Calculated properties

amorphous In-Ga-Zn-O (In:Ga:Zn = 10:1:1), In atom (with a share of the trapped electrons; neighbours O at 2.12, 2.14, 2.15, 2.21 and 2.25 Å; nearest metal Zn at 3.18 Å; 2.26 Å from the defect) at an O vacancy (charge 0; the missing O was bonded to 4 In; nearest metals In at 1.7 Å, In at 2.3 Å, In at 2.6 Å, In at 2.7 Å and Ga at 3.4 Å)
functional: LAK on r2SCAN geometries
remark: such values missed their lab check, which had only other elements; a learned potential made the glass; it may ionize in a larger cell
¹¹⁵In NQCC (C_Q): -87 MHz
electric field gradient asymmetry parameter: 0.53